{"formula": "TlMnSbI6", "sg": "P312", "xc": "r2SCAN", "formation enthalpy [eV atom⁻¹]": -0.76}
{"formula": "ordered Cd0.8Hg0.2S", "sg": "Imm2, #44", "xc": "WC", "formation enthalpy [eV atom⁻¹]": -0.59}
{"formula": "InMnF3", "sg": "Ama2, #40", "xc": "optB88-vdW", "remark": "not the ground state; doubtful: it includes the strain energy of another functional's geometry", "formation enthalpy [eV atom⁻¹]": -2.19}
{"formula": "MgScAu2", "sg": "P63/mmc, #194", "xc": "optPBE-vdW", "remark": "doubtful: it includes the strain energy of another functional's geometry", "formation enthalpy [eV atom⁻¹]": -0.71}
{"formula": "Pd6NiIn5", "sg": "Immm", "xc": "BEEF-vdW", "remark": "doubtful: it includes the strain energy of another functional's geometry", "formation enthalpy [eV atom⁻¹]": -0.38}
{"formula": "La3As2S", "sg": "P-3m1, #164", "xc": "PBEsol", "formation enthalpy [eV atom⁻¹]": -1.79}
{"formula": "MgSc2SnO6", "sg": "P-3m1, #164", "xc": "HSE06", "formation enthalpy [eV atom⁻¹]": -2.68}
{"formula": "ordered ZrS1.75Se0.25", "sg": "Cm, #8", "xc": "PET-OMat-S+D3(BJ) (machine-learned potential)", "formation enthalpy [eV atom⁻¹]": -1.63}